Computed values

When the (101̄4) surface of BaSrTeSe (R3m, rhombohedral) (SrTe termination above BaSe, from the bulk band edges) is calculated with HSE06, the conduction band minimum below the vacuum level is 2.35 eV.

We ran r2SCAN with HSE06 band edges on substitutional Y on the Ba site (Y(Ba)) in BaPd(SO₄)₂ (C2/m, monoclinic) and found that its E(0/+1) - E_VBM is 1.65 eV and its E_CBM - E(0/+1) is 1.67 eV.

We ran HSE06 on the (112) surface of AgIn3As2S2 (P-4m2) (ending in S (out of AsS) over In, As (out of AsS) and AgIn, from the bulk band edges) and found that its conduction band minimum below the vacuum level is 5.32 eV.

We ran PBE0 on a H–Mg defect pair (Hᵢ–Mg(Zr)) in m-ZrO₂ and found that its E(−3/−1) - E_VBM is 4.95 eV.

We ran r²SCAN on the (112̄0) surface of heazlewoodite (Ni₃S₂) (a half-occupied layer of Ni termination above 2 Ni) and found that its work function Φ is 4.66 eV.

When substitutional C on the As site (C(As)) in Sr₄As₂O (I4/mmm, tetragonal) is calculated with r2SCAN+rVV10 with HSE06 band edges, the unpaired electron number in the q = +1 state is 2, the unpaired electron number in the q = 0 state is 1 and the unpaired electron number in the q = -1 state is 0.00.

We ran r2SCAN+rVV10 on C₂₂H₂₄La₂O₁₆ (P1̄, triclinic) and found that its exfoliation energy normalised by in-plane area is 23.0 meV Å⁻², its exfoliation energy E_exf is 25 meV/atom, its single-layer ionisation potential is 6.49 eV and its depth of the monolayer conduction band minimum below the vacuum level is 2.59 eV.

When a Sb monovacancy (V(Sb)) in Na₂AuSb (Cmcm, orthorhombic) (in the growth that favours it most) is calculated with r2SCAN+rVV10 with HSE06 band edges, the formation energy (charge +2, Fermi level at VBM) is 1.13 eV, the formation energy (charge +1, Fermi level at VBM) is 0.61 eV and the formation energy (charge 0, Fermi level at VBM) is 1.26 eV.

We ran HSE06 on Al vacancy in Ca3AlP3 (Pnma) and found that its E(−3/−2) - E_VBM is 0.78 eV and its E_CBM - E(−3/−2) is 0.78 eV.

We ran r2SCAN+rVV10 on the (010) surface of C₂H₆K₃O₈P (P1̄, triclinic) (O termination above K) and found that its surface formation energy is 0.41 J m-2.

When the (100) surface of V₅Te₄ (C2/m, monoclinic) (Te termination above V) is calculated with r²SCAN, the directionally averaged tensile surface stress is 0.4 N/m.

When substitutional Au on the In site (Au(In)) in ZnInGaO₄ (R3m, rhombohedral) (in the growth that favours it most) is calculated with r2SCAN with HSE06 band edges, the energy of defect formation with the Fermi level at the gap centre is 2.21 eV.